Calculated properties

| formula | space group | case | method | remark | result | experiment |
|---|---|---|---|---|---|---|
| CeIrGe3 | I4mm, tetragonal | (100) surface, slab thickness = 4.4 Å | HSE | - | theoretical band-gap energy 0.00 eV | bulk CeIrGe3 (BaNiSn3 type, I4mm): band gap = 0 eV (a metal, no gap) |
| CoGe | Pnma | (100) surface, 8.0 Å film | r²SCAN | doubtful: the cells may be in different spin or electronic states, so their differences needn't come from the stated change | near-Fermi-level density of states (DOS, window half-width ≈ 0.2 eV) 0.496 states/eV per atom | - |
| InGa4P2As3 | I-4m2, tetragonal | neutral P_{Ga} defect (next to 4 As), calculated in a cell of 50 atoms | GW (G0W0@PBEsol) | - | theoretical widest gap in the density of states around EF 0.645 eV; theoretical HOMO-LUMO energy gap ΔEHL 0.483 eV | - |
| Ti3MoIr2 | Cmmm, orthorhombic | (100) surface, slab thickness = 8.7 Å | PET-OMat-S (machine-learned potential) | - | surface formation energy 2.42 J m-2 | - |
| CaCoF4 | I41/a | - | GGA-PBEsol | without LO-TO splitting | highest phonon wavenumber at q = 0 (without LO–TO splitting) 464 cm-1 | - |
| Ba2N | R-3m | - | GGA-PBEsol | - | near-Fermi-level density of states (DOS, window half-width ≈ 0.2 eV) 0.666 states/eV per atom; average vF 2.808 10⁵ m/s | - |
| Hf2Ge | I4/mcm, tetragonal | Na_{Hf} defect, 1 out of 16 | MACE-MPA-0 (machine-learned potential) | - | ΔE_sub 2.88 eV | - |
| Lu2ZrO5 | Cmcm, orthorhombic | (001) surface, slab thickness = 16.1 Å | r²SCAN | - | electron affinity χ 1.07 eV | - |